Calculated properties

crystal	theory	remark	VBM of the film relative to the substrate [eV]	CBM of the film relative to the substrate [eV]
CuI(100) [F$\bar{4}$3m]/ZnSnAs$_2$(100) [I$\bar{4}$2d] junction, coincidence cell 3	HSE06	not checked against measurements	0.20	2.09
ZnAl$_2$O$_4$(100) [Fd$\bar{3}$m]/NdOCl(001) [P4/nmm] junction	r²SCAN+rVV10 with HSE06 band edges	4f levels left out	-0.64	-0.54
Mg$_3$Sb$_2$(10$\bar{1}$1) [P$\bar{3}$m1]/ZnTe(100) [F$\bar{4}$3m] junction	r²SCAN+rVV10 with HSE06 band edges	-	0.44	-1.08
LiC(011) [Immm]/MnSe(100) [Fm$\bar{3}$m] junction	r²SCAN+rVV10 with HSE06 band edges	-	-2.99	-0.54
MgGeP$_2$(110) [I$\bar{4}$2d]/AgGaS$_2$(110) [I$\bar{4}$2d] junction	HSE06	not checked against measurements	0.43	0.23
HfZrO$_4$(110) [P$\bar{1}$] [baddeleyite (110)]/MnO$_2$(100) [P4$_2$/mnm] junction	r²SCAN+rVV10 with HSE06 band edges	-	0.28	3.87
BeTe(110) [F$\bar{4}$3m]/PrScO$_3$(100) [Pnma] junction	r²SCAN+rVV10 with HSE06 band edges	4f levels left out	3.05	-0.63
AlGa$_3$N$_4$(010) [Cm] [wurtzite (11-20)]/LaInO$_3$(110) [Pnma] junction	r²SCAN+rVV10 with HSE06 band edges	-	1.24	0.63